Sr2FeSbO6 in C2/m | r2SCAN+rVV10, without spin-orbit coupling, averaged at 300 K, over all directions | average hole effective mass: 0.84 m_0
C$_4$S$_2$F$_{12}$ in P2$_1$/c | r2SCAN+rVV10 | mean atomic volume: 12.2 A^3/atom